Computed values

* RhAl/Zn0.67Mg0.33O/RhAl stack in short circuit ((0001)-oriented wurtzite film, Rh-terminated (001) electrodes), 8 cation planes thick, ordered alloy with zigzag chains of the rarer cation, CsCl-type RhAl strained to fit the film, abrupt single-domain model, at the interface that the polarization points away from: r2SCAN+rVV10 (remark: not checked against measurements; the electrode is strained by up to 5.8%) distance from the film's outermost cations to the electrode's first plane 2.60 Å, buckling of the electrode's first plane 0.08 Å, Bader charge of the nearer half of the electrode 2.70 e/nm², mean Bader charge of the film's outermost O -1.29 e, greatest height of the film's O beyond its outermost cations 0.66 Å